DFT results

InAlGa2P4 in Pmm2 was studied in PET-MAD-S 1.6+D3(BJ) (machine-learned potential), where its energy of mixing from InGa3P4 and InAl3P4 in the Pmm2 structure equals 1.632 meV/atom.